Task: estimate the optB88-vdW result for ordered Sn₀.₂₅Si₀.₃₇₅Ge₀.₃₇₅ (Cm) (remark: doubtful: it includes the strain energy of another functional's geometry).
Answer: energy of mixing from SnSi3 and SnGe3 in the Cm structure -0.935 meV/atom

Q: What does HSE give for ordered Sn₀.₂₅Si₀.₁₂₅Ge₀.₆₂₅ (Cm)?
A: The energy of mixing from SnSi3 and SnGe3 in the Cm structure is -0.904 meV/atom.